α-quartz SiO2 [P3221], Sn on Si's site next to interstitial K, charge +1, atom: K with 8 O at 2.43 to 2.97 Å and 4 Si at 2.96 to 3.10 Å, part of the defect | PBEsol ΔSCF on r2SCAN geometries (remark: such values missed their lab check, which had only other elements) | K 2p core-level shift with respect to the potassium interstitial in the +1 charge state -0.15 eV